DFT results

hexagonal Nb-Pt compound Nb₃Pt₂ [P6₃/mmc, #194] by HISS -> density of electronic states g(E) within roughly 0.2 eV on either side of the Fermi level 0.597 states/eV per atom
tetragonal WIn₂OF₅ [I4mm, #107], at a pressure of 3 GPa by r²SCAN -> density of electronic states g(E) within roughly 0.2 eV on either side of the Fermi level 0.601 states/eV per atom